Computed values

Within rev-vdW-DF2, HCOOH* on Rh(211) at an EtCp precoverage of 1.7 nm⁻² (surface cell area 1.78 nm²) is found to have a shortest O–Rh bond length between adsorbate and surface of 2.15 Å, a largest O-C bond length inside the adsorbate of 1.31 Å, a length of the C–H bond in the adsorbed state of 1.10 Å and a length of the O–H bond in the adsorbed state of 1.03 Å.